RPBE on r2SCAN geometries run on Be substituting for Pd in amorphous Pd80Si20, mean over sites (remark: the same calculation in r2SCAN missed its lab check; a learned potential made the glass; some hops differ from the host atom's; only 2 sites gave a value; sites were chosen for an easy hop of the host's atom) finished: activation energy of the vacancy hop relative to Pd's own (barrier difference less binding) = 0.09 eV
rev-vdW-DF2 run on the reaction IrCp(CO)* → Ir(Cp)* + CO* on Ir(100) (remark: an earlier saddle may be higher) finished: Ir-O distance in the transition state (breaking bond) = 2.40 Å, magnitude of the transition state's imaginary frequency (rigid slab) = 89 cm-1, net Bader charge on the adsorbate in the transition state = -0.50 e, zero-point correction to the forward barrier = -0.05 eV
RPBE on r2SCAN geometries run on BN (space group F-43m, cubic), nitrogen recoil atom, bonded to 4 B, 184-atom cell at 0 K, kicked along [0.75 0.4 1], 54° from pointing at a bonded neighbour, on a line that passes 0.9 Å from the N atom 2.4 Å ahead, one trajectory after a recoil of 32.6 eV (remark: not checked against measurements) finished: potential energy over the perfect crystal's (at the trajectory's highest frame) = 25.77 eV
HISS run on diamond cubic Si (space group Fd-3m), N on Si's site next to interstitial C, net spin 0 μB at charge +1 and 1 μB at charge 0 (remark: such values missed their lab check) finished: vertical emission energy if radiative (electron capture at charge +1) = 0.61 eV, vertical photoionization energy (electron release from charge 0) = 1.09 eV, vertical emission energy if radiative (hole capture at charge 0) = 0.34 eV, vertical photoionization energy (hole release from charge +1) = 0.82 eV
HSE06 on r2SCAN geometries run on amorphous In-Ga-Zn-O (In:Ga:Zn = 2:1:2), Zn atom (bonded to 4 O; 3.80 Å from the defect) at an O vacancy with one H 2.2 Å away (charge -1; as H on metal; the missing O was bonded to 1 In and 3 Zn; the metals nearest to the vacant site are Zn at 1.5 Å, In at 1.9 Å, Zn at 2.4 Å, Zn at 2.5 Å and Zn at 3.7 Å) (remark: such values missed their lab check; a learned potential made the glass; metals trap two of the electrons, and in HSE06 such forms are almost never as stable as charge +1) finished: quadrupole coupling C_Q of ⁶⁷Zn = -17.7 MHz
HSE06-D3(BJ)//r2SCAN+rVV10 run on hydroxylated monoclinic ZrO2(-111), with 4.5 bridging OH per nm², reaction (O)2Zr(NEtMe)2* + H2O → (O)2Zr(NEtMe)(OH)* + HNEtMe (co-reactant's ligand exchange; following O-H* + Zr(NEtMe)4 → O-Zr(NEtMe)3* + HNEtMe and then O-H* + O-Zr(NEtMe)3* → (O)2Zr(NEtMe)2* + HNEtMe; the grafted Zr is bonded to four O of the surface), 1.33 nm² cell (remark: r2SCAN+rVV10 missed its lab check on barriers; the path ends above the lowest product, and the step's own rise may be far lower; the reference surface relaxed to a lower form) finished: overall barrier (largest rise from any state to a later one, desorption included) = 2.28 eV
PBEsol on HSE06 geometries run on baddeleyite-type HfO2, Sn_Hf-Nb_Hf pair, charge 0, spin 1/2, about C1 symmetry, nucleus: O with 1 Nb at 1.98 Å, 1 Hf at 2.09 Å and 1 Sn at 2.12 Å, 1.98 Å from the atom with the most spin (remark: the sign means little, as η is near 1) finished: quadrupole coupling eQVzz/h of ¹⁷O = -1.31 MHz
r2SCAN meta-GGA run on fcc Rh Σ7 (321)[-111] symmetrical tilt boundary containing Sn, substituting for Rh 1.9 Å from the boundary plane, one solute atom per 0.81 nm² (remark: this method missed its lab check) finished: segregation energy from a substitutional site in bulk Rh (negative if bound) = -0.24 eV
r2SCAN+rVV10//rev-vdW-DF2 run on the reaction NH2* + O* → NH* + OH* on Si/Ti-terminated C54-TiSi2(131) (axes a < b < c) (remark: not checked against measurements) finished: reaction energy (each species adsorbed separately) = 0.29 eV
transition-state theory with Eckart tunneling on PBE0-D3(BJ)//ωB97X-D3(BJ) run on gas-phase addition of HI to RuOF4 to form Ru(OH)F4I (remark: not checked against measurements; spin-contaminated; needs a change of spin, so may be far slower; may be far slower at low pressure; a path in another spin may be far faster) finished: log10 of the rate constant in cm³ molecule⁻¹ s⁻¹ (100 °C, singlet path, high-pressure limit) = -27.3, log10 of the rate constant in cm³ molecule⁻¹ s⁻¹ (200 °C, singlet path, high-pressure limit) = -24.4, log10 of the rate constant in cm³ molecule⁻¹ s⁻¹ (300 °C, singlet path, high-pressure limit) = -22.4, log10 of the rate constant in cm³ molecule⁻¹ s⁻¹ (400 °C, singlet path, high-pressure limit) = -21.0
PBEsol on r2SCAN geometries run on monoclinic HfO2(010) between Mo(110) electrodes with 5.6 more O per nm², O vacancy (4.4 Å into the monoclinic HfO2(010) from the electrode's outer plane; nearest its centre are Hf at 2.1 Å, Hf at 2.1 Å and Hf at 2.2 Å) in a stack (remark: atoms' shifts narrowly missed their lab check; one small model of the interface) finished: initial-state O 1s binding-energy shift caused by the defect (one atom 3.7 Å from the defect's centre) = 0.00 eV
r2SCAN ΔSCF on r2SCAN+rVV10 geometries run on pristine (0001) facet of α-phase Al2O3, N atom (bonded to 2 C and Ta, and to Al of the surface; one of 2 alike) of intact adsorbed Ta(NtBu)(NEt2)3, coverage 0.73 per nm² (remark: its lab check passed, but had no case like this; partly dissociated, with a bond stretched by over 18%) finished: core-level N 1s binding energy (from the vacuum level of the adsorbate-free surface, calibrated to one measured line) = 403.08 eV
r2SCAN+rVV10//rev-vdW-DF2 run on reaction AlH(Cp)* → AlH* + (Cp)* on Al-terminated Ni2Al3(10-11) (remark: the same calculation in rev-vdW-DF2 missed its lab check) finished: activation barrier from the adsorbed reactant = 0.47 eV
r2SCAN ΔSCF on r2SCAN+rVV10 geometries run on bare anatase TiO2(101), F atom (bonded to Mo; F-Mo 1.84 Å; one of 2 alike) of intact adsorbed MoF6, coverage 0.86 per nm² (remark: its lab check passed, but had no case like this; at best metastable, as a reacted form is lower) finished: core-level F 1s binding energy (from the vacuum level of the adsorbate-free surface, calibrated to one measured line) = 690.31 eV
PBEsol on HSE06 geometries run on ordered Hf0.5Zr0.5O2 (space group Pc, monoclinic), V_O-Ga_Hf pair, polar orthorhombic phase, Hf and Zr in alternate (001) planes, charge +2, spin 1/2, on the O site with 2 Hf and 1 Zr at a mean 2.11 Å, about C1 symmetry, nucleus: O with 2 Zr at 2.13 to 2.45 Å and 2 Hf at 2.18 to 2.25 Å, 2.79 Å from the atom with the most spin finished: isotropic ¹⁷O hyperfine coupling a = -4.72 MHz, axial ¹⁷O hyperfine coupling b (A∥ = a + 2b) = -7.75 MHz, quadrupole coupling eQVzz/h of ¹⁷O = -1.51 MHz, net spin on the atom (in its Voronoi cell) = 0.047 electrons
rev-vdW-DF2 run on I atom transfer from adsorbed SiBr2I to the Si-terminated Mo5Si3(110) surface, leaving SiBr2* (remark: further bonds break past the saddle) finished: Si-I distance in the transition state (breaking bond) = 3.19 Å, magnitude of the transition state's imaginary frequency (rigid slab) = 51 cm-1, net Bader charge on the adsorbate in the transition state = -0.71 e, zero-point correction to the forward barrier = -0.01 eV